First-principles data

| Formula | Symmetry | Theory | Remark | Excess enthalpy over a mechanical mixture of R-3c Ba3ZnO4 and R-3c Ba3MgO4 [meV per atom] |
|---|---|---|---|---|
| Ba6MgZnO8 | R32 | HSE06 hybrid DFT | doubtful: it includes the strain energy of another functional's geometry | -0.121 |